BEEF-vdW run on Sb4S3Se2Te in P3m1, -1.5% uniaxial strain along [1-100] finished: V/N = 29.0 Å^3/atom
r2SCAN run on In3BP2As2 in Cmm2 finished: harmonic mean of the directional hole effective masses = 0.433 m₀